DFT results

glassy Ta2O5, reaction Ta-O + HBr → Ta-Br + H-O of one molecule with one Ta-O bond, one bond selected for low ETS, r = 2.01 Å, CN(attacked Ta) = 5 O, CN(leaving O) = 3 Ta, θ(Ta–O–Ta) = 100° and 141° relative to the bond
functional: r2SCAN+rVV10
remark: not checked against measurements; a learned potential made the glass; the search is unsure in glasses with a metal
energy of the pre-reaction complex relative to the gas-phase molecule and the bare glass: 0.30 eV

amorphous SiOₓ with x = 1.75 (modelled as Si40O70), reaction Si-Si + H2 → Si-H + H-Si of one molecule with one Si-Si bond, at one 2.33 Å bond picked for a low transition state and as typical, with the attacked Si bonded to 3 O and 1 Si, and the leaving Si to 2 O and 2 Si at angles of 103°, 113° and 114° to the bond
functional: rev-vdW-DF2 on r2SCAN+rVV10 geometries
remark: not checked against measurements; the glass is a bond-switching model
energy of the pre-reaction complex relative to the gas-phase molecule and the bare glass: -0.10 eV

amorphous LaAlO3, reaction Al-O + H2O → Al-OH + H-O of one molecule with one Al-O bond, at one 1.76 Å bond picked for a low transition state and for a low product, with the attacked Al bonded to 4 O, and the leaving O to 2 Al and 1 La at angles of 95° and 121° to the bond
functional: r2SCAN+rVV10
remark: not checked against measurements; a learned potential made the glass; other bonds change too; the search is unsure in glasses with a metal; the energy may include a settling of the glass
energy of the pre-reaction complex relative to the gas-phase molecule and the bare glass: -0.39 eV

glassy Ta3N5, reaction Ta-N + H2 → Ta-H + H-N of one molecule with one Ta-N bond, at one representative 2.15 Å Ta–N bond, attacked Ta coordinated by 6 N, leaving N by 4 Ta at 77°, 103° and 163° to that bond
functional: r2SCAN+rVV10
remark: not checked against measurements; a learned potential made the glass; other bonds change too; the search is unsure in glasses with a metal
energy of the pre-reaction complex relative to the gas-phase molecule and the bare glass: 1.62 eV

glassy Ga2O3, reaction Ga-O + HF → Ga-F + H-O of one molecule with one Ga-O bond, for one representative 1.84 Å Ga–O bond, attacked Ga coordinated by 5 O, leaving O by 3 Ga, at 99° and 129° to the breaking bond
functional: PBE0-D3(BJ) on r2SCAN+rVV10 geometries
remark: not checked against measurements; a learned potential made the glass; other bonds change too; the search is unsure in glasses with a metal
energy of the pre-reaction complex relative to the gas-phase molecule and the bare glass: -0.62 eV

BSG (Si30B8O72, B:Si = 4:15), reaction B-O + HCl → B-Cl + H-O of one molecule with one B-O bond, at a representative 1.37 Å B–O bond, attacked B coordinated by 3 O, leaving O by 1 B and 1 Si, B–O–Si angle 131°
functional: PBE0-D3(BJ) on r2SCAN+rVV10 geometries
remark: not checked against measurements; the glass is a bond-switching model
energy of the pre-reaction complex relative to the gas-phase molecule and the bare glass: -0.13 eV

amorphous Si4O5N2, reaction Si-O + HCl → Si-Cl + H-O of one molecule with one Si-O bond, at one 1.64 Å bond picked for a low transition state and for a low product, with the attacked Si bonded to 3 O and 1 N, and the leaving O to 2 Si at an angle of 94° to the bond
functional: r2SCAN+rVV10
remark: not checked against measurements; a learned potential made the glass
energy of the pre-reaction complex relative to the gas-phase molecule and the bare glass: -0.49 eV

a-SiO_x with x = 1.5 (simulation cell: Si44O66), reaction Si-O + H2 → Si-H + H-O of one molecule with one Si-O bond, at a typical bond of length 1.63 Å, where the Si under attack has 3 O and 1 Si neighbors and the departing O has 2 Si, at 146° to the bond
functional: r2SCAN+rVV10
remark: not checked against measurements; the glass is a bond-switching model
energy of the pre-reaction complex relative to the gas-phase molecule and the bare glass: -0.09 eV

amorphous GeSe, reaction Ge-Ge + H2O → Ge-OH + H-Ge of one molecule with one Ge-Ge bond, at one 2.56 Å bond picked as typical, with the attacked Ge bonded to 1 Se and 2 Ge, and the leaving Ge to 1 Se and 3 Ge at angles of 98°, 128° and 132° to the bond
functional: rev-vdW-DF2 on r2SCAN+rVV10 geometries
remark: not checked against measurements; a learned potential made the glass; other bonds change too; includes a lasting rearrangement of the glass
energy of the pre-reaction complex relative to the gas-phase molecule and the bare glass: -0.14 eV

glassy Nb2O5, reaction Nb-O + H2S → Nb-SH + H-O of one molecule with one Nb-O bond, attack at the Nb of one NbO5 unit, 2.01 Å bond taken as typical, leaving O shared by 2 Nb with a bridging angle of 141°
functional: PBE0-D3(BJ) on r2SCAN+rVV10 geometries
remark: not checked against measurements; a learned potential made the glass; other bonds change too; the search is unsure in glasses with a metal
energy of the pre-reaction complex relative to the gas-phase molecule and the bare glass: -0.08 eV

amorphous Hf2Si2O5N2, reaction Si-N + H2 → Si-H + H-N of one molecule with one Si-N bond, at one 1.68 Å bond picked as typical, with the attacked Si bonded to 2 O and 2 N, and the leaving N to 2 Si and 1 Hf at angles of 126° and 134° to the bond
functional: rev-vdW-DF2 on r2SCAN+rVV10 geometries
remark: not checked against measurements; a learned potential made the glass; the search is unsure in glasses with a metal
energy of the pre-reaction complex relative to the gas-phase molecule and the bare glass: 0.91 eV

amorphous InGaZnO4, reaction Ga-O + NH3 → Ga-NH2 + H-O of one molecule with one Ga-O bond, at one 1.84 Å bond picked as typical, with the attacked Ga bonded to 4 O, and the leaving O to 2 Ga and 1 Zn at angles of 115° and 122° to the bond
functional: PBE0-D3(BJ) on r2SCAN+rVV10 geometries
remark: not checked against measurements; a learned potential made the glass; other bonds change too; the search is unsure in glasses with a metal; includes a lasting rearrangement of the glass
energy of the pre-reaction complex relative to the gas-phase molecule and the bare glass: 0.86 eV

glassy GeSe2, reaction Se-Se + CH3OH → Se-OCH3 + H-Se of one molecule with one Se-Se bond, at one 2.36 Å bond picked for a low transition state, with the attacked Se bonded to 1 Ge and 1 Se, and the leaving Se to 1 Se and 1 Ge at an angle of 101° to the bond
functional: rev-vdW-DF2 on r2SCAN+rVV10 geometries
remark: not checked against measurements; a learned potential made the glass
energy of the pre-reaction complex relative to the gas-phase molecule and the bare glass: -0.33 eV

glassy Zn2SiO4, reaction Si-O + H2 → Si-H + H-O of one molecule with one Si-O bond, Si–O scission at a site chosen as representative, 1.68 Å bond, target Si bound to 4 O, leaving-group O shared by 1 Si and 3 Zn at 87°, 108° and 108° to the cleaved bond
functional: r2SCAN on r2SCAN+rVV10 geometries
remark: not checked against measurements; a learned potential made the glass; the search is unsure in glasses with a metal
energy of the pre-reaction complex relative to the gas-phase molecule and the bare glass: 0.16 eV

organosilicate glass (SiCOH) with one methyl group to each Si (modelled as Si22C22O33H66), reaction Si-O + H2S → Si-SH + H-O of one molecule with one Si-O bond, at one 1.61 Å bond picked as typical, with the attacked Si bonded to 3 O and 1 C, and the leaving O to 2 Si at an angle of 149° to the bond
functional: rev-vdW-DF2 on r2SCAN+rVV10 geometries
remark: not checked against measurements; the glass is a bond-switching model
energy of the pre-reaction complex relative to the gas-phase molecule and the bare glass: -0.43 eV

glassy CaMgSi2O6, reaction Ca-O + NH3 → Ca-NH2 + H-O of one molecule with one Ca-O bond, at one typical 2.41 Å bond of the attacked CaO7 unit, leaving-group O attached to 1 Si and 3 Ca, its other bonds at 98°, 101° and 161° to this one
functional: PBE0-D3(BJ) on r2SCAN+rVV10 geometries
remark: not checked against measurements; a learned potential made the glass; other bonds change too; the search is unsure in glasses with a metal; includes a lasting rearrangement of the glass
energy of the pre-reaction complex relative to the gas-phase molecule and the bare glass: -0.04 eV

glassy In2O3, reaction In-O + H2 → In-H + H-O of one molecule with one In-O bond, local geometry of one site picked for a low-energy final state: 2.05 Å bond from the attacked In (5 O ligands) to the leaving O (bound to 3 In, angles to the bond 100° and 141°)
functional: rev-vdW-DF2 on r2SCAN+rVV10 geometries
remark: not checked against measurements; a learned potential made the glass; the search is unsure in glasses with a metal
energy of the pre-reaction complex relative to the gas-phase molecule and the bare glass: 0.82 eV

hydrogenated amorphous silicon, with 10% H (modelled as H12Si108), reaction Si-H + H2S → Si-SH + H2 of one molecule with one Si-H bond, at one 1.49 Å bond picked for a low transition state, with the attacked Si bonded to 1 H and 3 Si, and the leaving H to 1 Si
functional: rev-vdW-DF2 on r2SCAN+rVV10 geometries
remark: not checked against measurements; a learned potential made the glass; some cells of the glass have a lower form
energy of the pre-reaction complex relative to the gas-phase molecule and the bare glass: -0.53 eV

porous organosilicate glass (SiCOH) with two methyl groups to three Si (modelled as Si27C18O45H54), reaction Si-CH3 + HBr → Si-Br + CH4 of one molecule with one Si-CH3 bond, at one 1.84 Å bond picked as typical, with the attacked Si bonded to 3 O and 1 C, and the leaving C to 3 H and 1 Si at angles of 110°, 111° and 112° to the bond
functional: r2SCAN on r2SCAN+rVV10 geometries
remark: not checked against measurements; the glass is a bond-switching model
energy of the pre-reaction complex relative to the gas-phase molecule and the bare glass: -0.21 eV

amorphous SiOCN with 11% H (modelled as Si40O40N18C10H14), reaction Si-O + H2S → Si-SH + H-O of one molecule with one Si-O bond, at one 1.63 Å bond picked for a low transition state, with the attacked Si bonded to 4 O, and the leaving O to 2 Si at an angle of 156° to the bond
functional: PBE0-D3(BJ) on r2SCAN+rVV10 geometries
remark: not checked against measurements; the glass is a bond-switching model
energy of the pre-reaction complex relative to the gas-phase molecule and the bare glass: -0.61 eV

glassy Y2O3, reaction Y-O + H2 → Y-H + H-O of one molecule with one Y-O bond, one bond selected for low ETS, r = 2.29 Å, CN(attacked Y) = 6 O, CN(leaving O) = 3 Y, θ(Y–O–Y) = 104° and 151° relative to the bond
functional: PBE0-D3(BJ) on r2SCAN+rVV10 geometries
remark: not checked against measurements; a learned potential made the glass; the search is unsure in glasses with a metal
energy of the pre-reaction complex relative to the gas-phase molecule and the bare glass: 0.14 eV

glassy AlN, reaction Al-N + CH3OH → Al-OCH3 + H-N of one molecule with one Al-N bond, at one 1.9 Å bond picked for a low transition state, with the attacked Al bonded to 4 N, and the leaving N to 5 Al at angles of 85°, 96°, 104° and 133° to the bond
functional: r2SCAN+rVV10
remark: not checked against measurements; a learned potential made the glass; other bonds change too; the search is unsure in glasses with a metal
energy of the pre-reaction complex relative to the gas-phase molecule and the bare glass: 2.71 eV

amorphous TiSi2O6, reaction Si-O + NH3 → Si-NH2 + H-O of one molecule with one Si-O bond, at one 1.61 Å bond picked as typical, with the attacked Si bonded to 4 O, and the leaving O to 2 Si at an angle of 134° to the bond
functional: r2SCAN+rVV10
remark: not checked against measurements; a learned potential made the glass; other bonds change too; the search is unsure in glasses with a metal; counted from a lower form of the glass
energy of the pre-reaction complex relative to the gas-phase molecule and the bare glass: -1.00 eV

Si52N56H16 supercell representing Si-rich amorphous SiN:H with 13 at% H, reaction Si-Si + HCl → Si-Cl + H-Si of one molecule with one Si-Si bond, reaction at one typical bond 2.28 Å long, with 2 N and 2 Si around the attacked silicon and 2 N and 2 Si around the outgoing one, whose remaining bonds lie 86°, 102° and 119° from the reacting bond
functional: r2SCAN+rVV10
remark: not checked against measurements; the glass is a bond-switching model
energy of the pre-reaction complex relative to the gas-phase molecule and the bare glass: 0.23 eV